DFT results

When a surface Ga atom (bonded to 3 As, and to O of the adsorbate; 0.4 Å below the adsorbate-free surface's top heavy atom) beside intact adsorbed hexafluoroacetylacetone (enol) on bare (110) face of GaAs (surface concentration Γ = 0.74 nm⁻²) is calculated with r2SCAN on r2SCAN+rVV10 geometries, the Bader charge on Ga in the ground state is 0.99 e and the Bader charge of Ga with the core hole (hole charge included) is 1.01 e.